Computed values

an O vacancy near the interface of amorphous Y2O3 on amorphous SiO2, 2.7 Å into the amorphous Y2O3 from interface 1, at a site bonded to 4 Y by HSE06 (remark: one site in one model; the glass itself may hold the carrier; this method missed its lab check) -> vertical level above valence band of amorphous Y2O3 (charge 0 to -1) 5.24 eV, relaxation energy after the vertical transition (charge 0 to -1) 0.84 eV, vertical level above valence band of amorphous Y2O3 (charge -1 to 0) 3.62 eV, relaxation energy after the vertical transition (charge -1 to 0) 0.78 eV, mass-weighted displacement ΔQ between the charge states (0/-1) 4.4 amu^½ Å